First-principles data

hydroxylated (-111) surface of monoclinic HfO2 (2.3 terminal OH/nm², 2.3 bridging OH/nm², 2.3 H2O/nm²), surface O atom (bonded to 2 H and Hf; donating an H bond to O; 0.3 Å above the adsorbate-free surface's top heavy atom; one of 2 alike) beside intact adsorbed hexafluoroacetylacetone (enol), adsorbed at an areal density of 0.76/nm²; r²SCAN ΔSCF on r²SCAN+rVV10 geometries (remark: its lab check passed, but had no case like this; at best metastable, as a reacted form is lower; a bond of the surface opens); O 1s binding energy (referenced to the vacuum level of the adsorbate-free surface, calibrated to one measured line): 538.17 eV; O 1s relative binding energy (substrate line set to zero): 3.43 eV; O 1s core-level shift excluding final-state screening, relative to the same line of the substrate: 1.62 eV; screening component of the substrate-referenced oxygen 1s binding-energy shift: 1.81 eV